Formula & Symmetry & Method & Remark & B$_0$ [GPa] \\
\hline
cubic Sr$_3$SnSe & #221 & DFT (PBEsol) & - & 31 \\
tetragonal FeV$_2$Si$_2$ & #127 & PET-OMat-S (machine-learned potential) & doubtful: it relaxed to a cell whose proportions differ from the given one's by over 8% & 186 \\